First-principles data

gaseous CrI2⁻, sextet, anion of: chromium diiodide by ωB97X-D3(BJ) -> Cr-I distance (center to ligand) 2.632 Å, I-Cr-I angle 180 degrees